## monoclinic tungstic oxide in P21/c, #14, Ru(W)
hybrid DFT (HSE06) results
ZPL of the conduction-band-to-defect transition (initial charge state 0): 1.77 eV
relaxation energy for electron capture in charge state 0: 1.01 eV
average phonon energy ⟨ħω⟩ for electron trapping at a defect of charge 0: 90 meV
classical barrier for nonradiative electron capture in the 0 charge state: 0.14 eV
free-to-bound emission peak (radiative electron capture, initial q = 0): 0.76 eV
emission FWHM at 300 K for electron capture in charge state 0: 0.73 eV

## α-cristobalite SiO2(101) surface with 4.9 single silanol groups per nm², Al atom (bonded to F and 2 C, and to O of the surface) of intact adsorbed AlMe2F, coverage 0.61 per nm²
r2SCAN ΔSCF on r2SCAN+rVV10 geometries results
remark: not checked against measurements
core-level Al 2p3/2 binding-energy shift (relative to Al bonded to F and 2 C in gaseous AlMe2F): -1.15 eV
initial-state part of the Al 2p3/2 shift (relative to Al bonded to F and 2 C in gaseous AlMe2F): -0.22 eV
final-state (screening) part of the Al 2p3/2 shift (relative to Al bonded to F and 2 C in gaseous AlMe2F): -0.93 eV